{"formula": "AlScZr2", "sg": "P4mm", "xc": "HSE06", "remark": "doubtful: it includes the strain energy of another functional's geometry", "formation energy [eV/atom]": -0.24}
{"formula": "LaNaOSe", "sg": "No. 129", "xc": "PBEsol", "remark": "doubtful", "hole mass (harmonic mean over directions) [m_e]": 0.622}
{"formula": "Ag3HF2", "sg": "P-3m1", "xc": "PBEsol", "lowest optical phonon at the zone centre (negative if imaginary) [cm⁻¹]": 37.91}
{"formula": "SrSnS₂", "sg": "No. 6", "xc": "PET-OMat-S (machine-learned potential)", "lowest optical phonon at the zone centre (negative if imaginary) [cm⁻¹]": 65.57}